Calculated properties

At the PET-OMAD-S (machine-learned potential) level, fluorite titanium dioxide (Fm-3m) shows an energy relative to the Pbcn phase of 235.8 meV/atom.

According to LDA (VWN), In2O3 (Pnma) (remark: doubtful: it includes the strain energy of another functional's geometry) has an energy relative to the Pbcn phase of 180.1 meV/atom.